crystal; symmetry; system; method; remark; result
VRuFePt; Pmmm, #47; -; DFT (PBEsol); doubtful; "density of states within about 0.4 eV of the Fermi energy 0.886 states/eV per atom; spin polarisation near the Fermi level -19.82 %; largest on-site spin moment 1.798 Bohr magnetons"
Au2Al; Pnma; (001) surface, 8.9 Å film; DFT (LDA); doubtful: it includes the strain energy of another functional's geometry; γ_surf 1.58 J/m^2